Simulation summary

Within r2SCAN meta-GGA, Sc6Ni13Ga4 (space group Im-3m, no. 229) is found to have an imaginary dielectric function ε2 (interband only) at 0.5 eV of 77, an imaginary dielectric function ε2 (interband only) at 0.75 eV of 64, an imaginary dielectric function ε2 (interband only) at 1 eV of 43, an imaginary dielectric function ε2 (interband only) at 1.25 eV of 27, an imaginary dielectric function ε2 (interband only) at 1.5 eV of 35 and an imaginary dielectric function ε2 (interband only) at 2 eV of 23.
KZn2(BO3)Cl2 (space group R32, no. 155) was studied in r2SCAN meta-GGA, where its electron effective mass for density of states calculations equals 0.51 m_0, its effective density of states in the conduction band at 300 K equals 9e+18 per cm³, its gap to the next-higher conduction band equals 2.50 eV, its effective mass of a hole (m*h) equals 2.2 m_0, its m*_DOS,h equals 5.8 m_0 and its valence band effective density of states Nv at 300 K equals 3.5e+20 per cm³.
Within r2SCAN meta-GGA, Cr2MnCo (space group P4mm, no. 99) is found to have a dip position in the reflection spectrum of 540 nm and a reflectance at the dip of 53 %.
Within r2SCAN meta-GGA, SrAu2Al2 (space group I4/mmm) is found to have a shear elastic modulus of 20.7 GPa, a tensile modulus of 56.8 GPa, a Poisson's ratio σ of 0.37, a density ρ of 8.17 g/cm^3, a modulus of hydrostatic compression of 72.6 GPa and a universal elastic anisotropy index of 0.86.